Computed values

GGA-PBEsol predicts that the (100) surface of PtNiGe2 [Pmn21] (3.6 Å film) has a N(E) within ~0.2 eV of EF of 0.416 states/eV per atom.
GGA-PBEsol gives a (001) slab of pyrite-type SiP₂ [#205] (d_slab = 11.4 Å) a N(E) within ~0.2 eV of EF of 0.105 states/eV per atom.